Computed values

Q: What does WC give for monoclinic Pb2SnCa3Se6 (C2/m, no. 12) (remark: doubtful: it includes the strain energy of another functional's geometry)?
A: The enthalpy of mixing ΔH_mix from the P4/mmm end members CaPbSe2 and CaSnSe2 is 0.524 meV per atom.